Calculated properties

W$_{2}$MoSi (#40) was studied in r²SCAN, where its density equals 13.85 g/cm³, its average distance from each atom to its closest neighbor equals 2.520 angstrom, its unit cell dimension a equals 4.926 angstrom, its b-axis length equals 6.920 angstrom, its unit-cell parameter c equals 6.920 angstrom and its mean distance d$_{avg}$ of the 14 nearest atoms from the W site equals 2.849 angstrom.

Within r²SCAN, Li$_{7}$TaO$_{6}$ (#146) is found to have a unit cell dimension a of 5.516 angstrom, a unit-cell parameter c of 14.57 angstrom, a density of 4.222 g/cm³, an average distance from each atom to its closest neighbor of 1.916 angstrom, a minimum distance from O to its nearest neighbors of 1.855 angstrom and a distance from oxygen to the furthest atom in its first coordination sphere of 2.071 angstrom.

Within r²SCAN, A15 Mo3Pt (Pm-3n) is found to have a near-Fermi-level density of states (DOS, window half-width ≈ 0.2 eV) of 1.022 states/eV per atom.

Ca2PdRh (Fm-3m) (on the lattice of Ca2PdAu) was studied in HSE, where its theoretical band-gap energy equals 0.00 eV.

GaAl6BN8 (P-4m2) (+2% biaxial strain in the (001) plane, other dimensions held) was studied in HSE, where its theoretical lowest direct bandgap equals 4.332 eV.

Within r²SCAN, Hf$_{2}$CuNi$_{3}$Al$_{2}$ (#115) is found to have a near-Fermi-level density of states (DOS, window half-width ≈ 0.2 eV) of 0.584 states/eV per atom.

Within GGA-PBEsol, Hf$_{3}$TaC$_{4}$ (#65) is found to have a heat of formation of -0.96 eV atom⁻¹.

Within HSE, In$_{2}$GaAlP$_{3}$Sb (#8) (under biaxial strain of -1% in the (001) plane) is found to have a unit cell dimension a of 8.207 angstrom, a b-axis length of 8.135 angstrom, a unit-cell parameter c of 5.929 angstrom, a density of 4.539 g/cm³, an average distance from each atom to its closest neighbor of 2.465 angstrom and a minimum distance from Al to its nearest neighbors of 2.399 angstrom.